{"formula": "(010)-oriented calcium zirconate surface", "sg": "Cmcm", "case": "film 10.3 angstroms in thickness", "xc": "DFT-PBEsol", "calculated direct gap E_g,dir [eV]": 1.919}
{"formula": "strontium sulfide", "case": "(001) film, approx. thickness 15 Å, Zn instead of the outermost Sr", "xc": "HSEsol", "calculated direct gap E_g,dir [eV]": 1.509}
{"formula": "(110)-oriented Ag2PbBr4 surface", "sg": "C2/m", "case": "film 12.7 angstroms in thickness", "xc": "DFT-HSE06", "calculated direct gap E_g,dir [eV]": 3.557}
{"formula": "(10-10)-oriented Na3Ba3As2Bi surface", "sg": "P-62m", "case": "film 14.2 angstroms in thickness", "xc": "DFT-HSE06", "calculated direct gap E_g,dir [eV]": 0.723}
{"formula": "TiS", "sg": "I41md", "case": "(110) surface, 11.3 Å film", "xc": "HISS", "calculated direct gap E_g,dir [eV]": 0.887}
{"formula": "(11-20)-oriented LiLuTe2 surface", "sg": "P-3m1", "case": "film 4.2 angstroms in thickness", "xc": "DFT-r2SCAN", "calculated direct gap E_g,dir [eV]": 2.162}
{"formula": "(010)-oriented SrLaAuSTe2 surface", "sg": "Cmcm", "case": "film 21.6 angstroms in thickness", "xc": "DFT-HSE06", "calculated direct gap E_g,dir [eV]": 1.349}
{"formula": "(11-20)-oriented InAl4N2P3 surface", "sg": "R3m", "case": "film 3.6 angstroms in thickness", "xc": "DFT-HSE06", "calculated direct gap E_g,dir [eV]": 2.837}